At the HSE level, a near-interface V_O at Si(001)/SiO2, interface model 3 (within a-SiO2, 0.4 Å beyond interface 1, first shell of 2 Si) (remark: one site in one model) shows a net spin moment (charge state +1) of 1 μB, a shortest distance across the vacancy, Si-Si (charge state +1) of 4.63 Å and a largest Hirshfeld spin of one atom, on Si (charge state +1) of 0.56 μB.
At the HSE level, the C interstitial near the Al2O3/4H-SiC(0001) interface (amorphous Al2O3 on 4H-SiC(0001) (Si face), interface no. 1, 1.1 Å from the interface into the Al2O3, coordinated by 1 Al + 2 O at q = +2 and by 3 Al + 1 O at q = -2) (remark: one site in one model) shows a net spin moment (charge state +2) of 0.00 μB, a length of the C atom's shortest bond, to O (charge state +2) of 1.280 Å and an intrinsic atomic orbital (IAO) charge of the C atom (charge state +2) of 0.31 e.
According to HSE, a Ge monovacancy near the interface between GeO2 and Ge(001) (depth 7.9 Å in Ge (interface 1), site coordinated by 4 Ge) (remark: one site in one model) has a net spin moment (charge state +1) of 1 μB, a shortest distance across the vacancy, Ge-Ge (charge state +1) of 3.21 Å and a largest Hirshfeld spin of one atom, on Ge (charge state +1) of 0.35 μB.
According to HSE, Ga on Si's site near the interface of SiO2 on the polar faces of Al0.25Ga0.75N (2.0 Å into the amorphous SiO2 from interface 2, the N face, (000-1), of Al0.25Ga0.75N against SiO2, at a site bonded to 1 N + 3 O) (remark: one site in one model) has a net spin moment (charge state 0) of 1 μB, a length of the Ga atom's shortest bond, to O (charge state 0) of 1.757 Å, an intrinsic atomic orbital (IAO) charge of the Ga atom (charge state 0) of 1.18 e and a largest Hirshfeld spin of one atom, on N (charge state 0) of 0.71 μB.